Simulation summary

Crystal	Symmetry	System	Functional	Remark	Result
NaLaO2	R-3m	-	MACE-MPA-0 (machine-learned potential)	-	mean atomic volume 17 Å3/atom
antifluorite Mg2Ge	-	neutral V_Ge, cell size N_atoms = 24	r²SCAN	doubtful: the moment doesn't fit the electron count, so bands are partly filled on this k-mesh	net spin magnetic moment per cell 0.814 μB; highest spin magnetic moment among all atomic sites 0.015 μB
BaZnAsF	P4/nmm	neutral Ba vacancy, 32-atom cell, from the pure elements	r²SCAN	doubtful	defect formation enthalpy ΔH_f 5.8 eV
Al3BP4	P-43m	-	PBE+D3(BJ)	-	E_mix (ref. BP and AlP, both F-43m) 155.0 meV per atom
ScYO3	P-1	-	r²SCAN	-	lattice parameter a 3.771 Å; cell length b 5.832 Å; cell length c 5.876 Å
NiCoSi2	P2_1	-	PBEsol	-	average DOS within approximately ±0.2 eV of the Fermi level 0.406 states/eV per atom
PtPdBrCl3	-	isolated sheet	r2SCAN+D3(BJ)-ATM+SOC	doubtful: it includes the strain energy of another functional's geometry	E_mix (reference: PdPtCl4 and PdPtBr4 sheets of the same type) 0.548 meV per atom
AlScN2	P3m1	neutral V_N (next to 3 Al and 1 Sc), cell size N_atoms = 36	B3LYP	doubtful	net spin magnetic moment per cell 0.250 μB; highest spin magnetic moment among all atomic sites 0.022 μB
Zn3MgO4	P3m1	N_O (site 4 of 4), 1 out of 16	MACE-MPA-0 (machine-learned potential)	-	ΔE_sub 4.5 eV
(001) Sc2YN3 surface	Immm	film thickness 14.7 Å	PBEsol	-	average nearest-neighbor distance ⟨d_NN⟩ 2.196 Å; distance between the top and bottom atomic planes of the slab 12.96 Å; minimum distance between any two atoms 2.127 Å
(100) SnIrO4 surface	Cmmm	film thickness 13.3 Å	SevenNet-l3i5 (machine-learned potential)	-	surface energy 1.3 J m⁻²
Nb2CN	R-3m	(11-20) surface, 9.5 Å film	PBE	-	surface energy 2.5 J m⁻²
Hf2S	P6_3/mmc	neutral V_S, cell size N_atoms = 24	PW91	-	average DOS within approximately ±0.4 eV of the Fermi level 0.472 states/eV per atom
(11-20) omega-phase Ti surface	-	film thickness 6.9 Å	PBE	-	average DOS within approximately ±0.2 eV of the Fermi level 2.015 states/eV per atom
(10-10) Cs2ClBr surface	R-3m	film thickness 5.9 Å	PBE	-	average nearest-neighbor distance ⟨d_NN⟩ 3.448 Å; distance between the top and bottom atomic planes of the slab 3.979 Å; minimum distance between any two atoms 3.381 Å
NiPdSi2	Pmn2_1	-	PBE	-	average DOS within approximately ±0.4 eV of the Fermi level 0.288 states/eV per atom
(100) α-cristobalite-like CO2 surface	P4_12_12	film thickness 8.1 Å	HSE06@PBE	-	conduction band minimum below the vacuum level 2.7 eV
(110) bcc Fe surface	Im-3m	film thickness 8.0 Å	BLYP	-	average DOS within approximately ±0.2 eV of the Fermi level 1.046 states/eV per atom; spin polarization near the Fermi level -53.39 %; highest spin magnetic moment among all atomic sites 2.749 μB
PtNiSi2	Pmn21	(100) surface, 7.0 Å film	PBE	-	WF 4.8 eV
Si5Ge3Sn2	R3m	Sb_Sn (next to 4 Si), 25% Sb doping	r²SCAN	-	lattice parameter a 4.044 Å; cell length c 50.20 Å; avg. dopant–NN distance (4 neighbors) 2.621 Å; per-atom volume change ΔV/V_0 0.261 %
(11-20) Al2GaCu2 surface	P3m1	film thickness 6.2 Å	rev-vdW-DF2	doubtful	average DOS within approximately ±0.2 eV of the Fermi level 0.272 states/eV per atom
MoWS2Se2	P3m1	Fe_W, 1 out of 4	PBE+D3(BJ)	-	lattice parameter a 3.215 Å; cell length c 12.34 Å; avg. dopant–NN distance (6 neighbors) 2.396 Å; per-atom volume change ΔV/V_0 -0.430 %
(11-20) TaHfSi2 surface	R-3m	film thickness 7.3 Å	PBE	-	average DOS within approximately ±0.2 eV of the Fermi level 0.526 states/eV per atom
R-phase FeBiO3	-	neutral Fe_Bi, cell size N_atoms = 30	PBE	-	net spin magnetic moment per cell 5 μB; highest spin magnetic moment among all atomic sites 3.853 μB